DFT results

crystal, theory, remark, result
"BAs (111)A covered by W2C (101), coincidence cell 3", r2SCAN+rVV10 with HSE06 band edges, this method failed a lab check: a barrier's change between two metals on one substrate, n-SBH 1.23 eV; p-SBH 0.521 eV
PbSe (100) covered by BaSiF6 (10-10), r2SCAN+rVV10 with HSE06 band edges, -, VBM of BaSiF6 relative to PbSe -5.93 eV; CBM of BaSiF6 relative to PbSe 4.07 eV